DFT results

We ran r2SCAN with half a core hole on an O atom (of a hydroxyl; neighbours Ga at 1.98 Å (which has 4 O), Zn at 2.26 Å (5 O), In at 2.28 Å (6 O); H at 1.016 Å; 1.02 Å from the defect) at interstitial H (charge +1; as a hydroxyl; nearest metals Ga at 2.3 Å, Zn at 2.5 Å, In at 2.7 Å, Ga at 2.7 Å and Zn at 2.8 Å) in amorphous In-Ga-Zn-O (In:Ga:Zn = 2:1:1) (1 eV broadening, energy scale calibrated to ZnO's measured peak) (remark: not checked against measurements; a learned potential made the glass) and found that its σ_peak (O K-edge absorption, 1st of 2 peaks) is 1.27 Mb and its O K-edge absorption cross section at the 2nd of 2 peaks is 1.18 Mb.

We ran DFT (r2SCAN) on Ag on Zn's site next to In on Zn's site in wurtzite ZnO in P63mc (charge 0) and found that its Bader charge of one O atom 1.4 Å from the defect center is -1.24 e, its Bader charge of one O atom 2.3 Å from the defect center is -1.26 e, its average net Bader charge of 2 oxygen atoms at a distance of 2.7 Å from the defect centre is -1.24 e, its average net Bader charge of 2 oxygen atoms at a distance of 3.3 Å from the defect centre is -1.27 e, its Bader charge of one Zn atom 3.6 Å from the defect center is 1.27 e and its Bader charge of one O atom 3.8 Å from the defect center is -1.24 e.